At the HISS level, interstitial H near the interface of amorphous Al2O3 on ZnO(11-20) (2.3 Å into ZnO off interface 1, relaxed to 1 O bond(s) at charge +1 and to 2 Zn bond(s) at charge -1) (remark: one site in one model; one charge is only metastable; the same calculation in HSE06 missed its lab check) shows a defect transition level (+1/0) above E_V of ZnO of 5.97 eV and a defect transition level (+1/-1) above E_V of ZnO of 3.99 eV.